r2SCAN+D3(BJ) run on TaI₃Br in C2/m, #12 finished: density = 6.144 g/cm^3, ⟨dNN⟩ = 2.688 Å, unit-cell edge length a = 13.16 Å, lattice parameter b = 7.522 Å, unit-cell parameter c = 9.333 Å, lattice parameter β (conventional cell) = 131.3 degrees
DFT-PBEsol run on Pt₅NiZn₄ in P4/mmm, #123 finished: density = 15.63 g/cm^3, ⟨dNN⟩ = 2.637 Å, unit-cell edge length a = 2.802 Å, unit-cell parameter c = 17.52 Å, mean distance d_avg of the 12 nearest atoms from the Zn site = 2.706 Å
DFT-r2SCAN run on ordered In₀.₆₂₅Ga₀.₃₇₅Sb₀.₅As₀.₅ in R3m, #160 finished: density = 5.507 g/cm^3, ⟨dNN⟩ = 2.629 Å, unit-cell edge length a = 4.369 Å, unit-cell parameter c = 85.91 Å, mean distance d_avg of the 4 nearest atoms from the Sb site = 2.748 Å
DFT-HSE06 run on lithium hexafluorostannate in P-31m, #162 finished: density = 4.189 g/cm^3, ⟨dNN⟩ = 1.992 Å, unit-cell edge length a = 4.963 Å, unit-cell parameter c = 4.582 Å, mean distance d_avg of the 6 nearest atoms from the Li site = 2.024 Å [observed: a = 4.95, c = 4.56 Å (α, Li2ZrF6 type, low-temperature phase)]
DFT-HSE06 run on Cs2InH5 in P4/mmm finished: density = 3.593 g/cm^3, ⟨dNN⟩ = 2.242 Å, unit-cell edge length a = 6.569 Å, unit-cell parameter c = 4.131 Å, average distance from the H site to its first coordination shell = 1.969 Å
DFT-PBEsol run on Pt₅Ag in P-62m, #189 finished: density = 19.57 g/cm^3, ⟨dNN⟩ = 2.744 Å, unit-cell edge length a = 4.789 Å, unit-cell parameter c = 4.628 Å, mean distance d_avg of the 12 nearest atoms from the Ag site = 2.802 Å
DFT-r2SCAN run on Sr₂SnP₂ in Immm, #71 finished: density = 4.589 g/cm^3, ⟨dNN⟩ = 2.788 Å, unit-cell edge length a = 4.429 Å, lattice parameter b = 6.342 Å, unit-cell parameter c = 9.171 Å, mean distance d_avg of the 9 nearest atoms from the P site = 3.068 Å
DFT-PBEsol run on MnRhPtNi in Pmmm, #47 finished: density = 13.26 g/cm^3, ⟨dNN⟩ = 2.605 Å, unit-cell edge length a = 3.613 Å, lattice parameter b = 3.754 Å, unit-cell parameter c = 3.801 Å, mean distance d_avg of the 12 nearest atoms from the Mn site = 2.633 Å
DFT-PBEsol run on rhombohedral lead zirconate in R3c, #161 finished: density = 8.117 g/cm^3, ⟨dNN⟩ = 2.125 Å, unit-cell edge length a = 5.836 Å, unit-cell parameter c = 14.42 Å, mean distance d_avg of the 6 nearest atoms from the Zr site = 2.100 Å [observed: PbZrO3 (Pbam): density = 8.3 g/cm³]
r2SCAN+rVV10 run on ordered In₀.₅Al₀.₅S in Ima2, #46 finished: density = 3.654 g/cm^3, ⟨dNN⟩ = 2.388 Å, unit-cell edge length a = 6.822 Å, lattice parameter b = 9.053 Å, unit-cell parameter c = 6.061 Å, shortest distance between indium and a neighbouring atom = 2.852 Å
DFT-r2SCAN run on Ti₂Ta₅ in R-3m, #166 finished: density = 13.33 g/cm^3, ⟨dNN⟩ = 2.817 Å, unit-cell edge length a = 4.651 Å, unit-cell parameter c = 19.95 Å, average distance from the Ta site to its first coordination shell = 2.988 Å
r2SCAN+D3(BJ) run on WHf₂S₄Se₂ in P3m1, #156 finished: density = 6.911 g/cm^3, ⟨dNN⟩ = 2.542 Å, unit-cell edge length a = 3.444 Å, unit-cell parameter c = 19.34 Å, mean distance d_avg of the 6 nearest atoms from the Hf site = 2.533 Å
DFT-r2SCAN run on ZrGa₆ in Fm-3m, #225 finished: density = 6.502 g/cm^3, ⟨dNN⟩ = 2.844 Å, unit-cell edge length a = 8.044 Å, mean distance d_avg of the 10 nearest atoms from the Ga site = 2.844 Å
HSE06+D3 run on molybdenum hexafluoride in P-31m, #162, external pressure of 2 GPa finished: density = 3.760 g/cm^3, ⟨dNN⟩ = 1.819 Å, shortest Mo–X distance (X in the first shell) = 1.819 Å, maximum first-shell Mo–neighbour separation r_max = 1.819 Å [observed: MoF6 (orthorhombic, Pnma) at ambient pressure: density = 3.27 g/cm³ (237 K)]
DFT-r2SCAN run on ordered Zn₀.₂Hg₀.₈S in P3m1, #156 finished: density = 6.882 g/cm^3, ⟨dNN⟩ = 2.499 Å, unit-cell edge length a = 4.106 Å, unit-cell parameter c = 33.98 Å, mean distance d_avg of the 4 nearest atoms from the Zn site = 2.427 Å
DFT-r2SCAN run on Hf₅Ru₃ in P4/mmm, #123 finished: density = 13.79 g/cm^3, ⟨dNN⟩ = 2.798 Å, unit-cell edge length a = 3.241 Å, unit-cell parameter c = 13.71 Å, average distance from the Hf site to its first coordination shell = 3.054 Å
DFT-PBEsol run on LiHg₂TlTe₄ in C2, #5 finished: density = 6.882 g/cm^3, ⟨dNN⟩ = 2.754 Å
DFT-r2SCAN run on BaAlInPo4 in P4222 finished: density = 6.641 g/cm^3, ⟨dNN⟩ = 2.952 Å, unit-cell edge length a = 8.870 Å, unit-cell parameter c = 7.087 Å
DFT-r2SCAN run on MgMn6Se5Te2 in R3m finished: density = 4.285 g/cm^3, ⟨dNN⟩ = 2.601 Å, unit-cell edge length a = 4.287 Å, unit-cell parameter c = 73.32 Å, mean distance d_avg of the 4 nearest atoms from the Mn site = 2.616 Å
DFT-r2SCAN run on Pd₃Pt₃Ge₈ in P2/m, #10, P2/m-ordered, unlike-pair fraction 0% finished: density = 10.05 g/cm^3, ⟨dNN⟩ = 2.546 Å, unit-cell edge length a = 6.911 Å, lattice parameter b = 3.945 Å, unit-cell parameter c = 9.295 Å, lattice parameter β (conventional cell) = 104.4 degrees
DFT-PBEsol run on Mg3InN3 in P63/mmc finished: density = 3.751 g/cm^3, ⟨dNN⟩ = 2.021 Å, unit-cell edge length a = 3.578 Å, unit-cell parameter c = 18.34 Å, mean distance d_avg of the 2 nearest atoms from the In site = 1.980 Å
DFT-r2SCAN run on strontium iron tungstate in Fm-3m, #225 finished: density = 6.802 g/cm^3, ⟨dNN⟩ = 2.118 Å, unit-cell edge length a = 7.931 Å, mean distance d_avg of the 6 nearest atoms from the Fe site = 2.031 Å
DFT-PBEsol run on HfFe₂Al in Fm-3m, #225, -2% uniaxial strain parallel to [110] finished: density = 10.08 g/cm^3, ⟨dNN⟩ = 2.547 Å, shortest Hf–X distance (X in the first shell) = 2.553 Å, maximum first-shell Hf–neighbour separation r_max = 2.587 Å, average lateral strain = 0.563 %
DFT-PBEsol run on SrVF₆ in R-3m, #166 finished: density = 4.166 g/cm^3, ⟨dNN⟩ = 1.943 Å, unit-cell edge length a = 7.126 Å, unit-cell parameter c = 6.868 Å, mean distance d_avg of the 6 nearest atoms from the V site = 1.843 Å
DFT-r2SCAN run on titanium carbide in P-6m2, #187 finished: density = 4.606 g/cm^3, ⟨dNN⟩ = 2.213 Å, unit-cell edge length a = 3.043 Å, unit-cell parameter c = 2.691 Å, shortest distance between titanium and a neighbouring atom = 2.213 Å [observed: TiC (Fm-3m): density = 4.92 g/cm³ (298 K)]
DFT-r2SCAN run on chalcopyrite lithium thioindate finished: density = 3.389 g/cm^3, ⟨dNN⟩ = 2.446 Å, unit-cell edge length a = 5.699 Å, unit-cell parameter c = 11.22 Å, mean distance d_avg of the 4 nearest atoms from the Li site = 2.436 Å [observed: LiInS2 (Pna21): density = 3.52 g/cm³ (single crystal, as-grown, yellowish)]
DFT-PBEsol run on CuH₃NBr in P2₁, #4 finished: density = 3.572 g/cm^3, ⟨dNN⟩ = 1.408 Å, unit-cell edge length a = 3.903 Å, lattice parameter b = 5.614 Å, unit-cell parameter c = 6.880 Å, lattice parameter β (conventional cell) = 98.18 degrees
r2SCAN+D3(BJ) run on zirconium ditelluride in P6₃/mmc, #194 finished: density = 6.117 g/cm^3, ⟨dNN⟩ = 2.921 Å, unit-cell edge length a = 3.925 Å, unit-cell parameter c = 14.10 Å, shortest distance between zirconium and a neighbouring atom = 2.921 Å [observed: ZrTe2 (P-3m1): density = 6.38 g/cm³]
DFT-r2SCAN run on ordered Hg₀.₇₅Mg₀.₂₅S₀.₅Se₀.₅ in Cmm2, #35 finished: density = 6.539 g/cm^3, ⟨dNN⟩ = 2.536 Å, unit-cell edge length a = 8.465 Å, lattice parameter b = 8.492 Å, unit-cell parameter c = 5.992 Å, mean distance d_avg of the 4 nearest atoms from the Mg site = 2.516 Å
DFT-HSE06 run on CsCN₅O₂ in Cc, #9 finished: density = 2.554 g/cm^3, ⟨dNN⟩ = 1.496 Å, unit-cell edge length a = 12.59 Å, lattice parameter b = 5.554 Å, unit-cell parameter c = 9.215 Å, lattice parameter β (conventional cell) = 94.99 degrees
DFT-r2SCAN run on CsCl-type indium monoselenide finished: density = 6.901 g/cm^3, ⟨dNN⟩ = 3.117 Å, unit-cell edge length a = 3.599 Å, mean distance d_avg of the 8 nearest atoms from the Se site = 3.117 Å [observed: InSe (rhombohedral, R3m): density = 5.59 g/cm³]
DFT-PBEsol run on ScNi3B2 in P6/mmm finished: density = 6.586 g/cm^3, ⟨dNN⟩ = 2.186 Å, unit-cell edge length a = 4.786 Å, unit-cell parameter c = 3.084 Å, mean distance d_avg of the 4 nearest atoms from the Ni site = 2.070 Å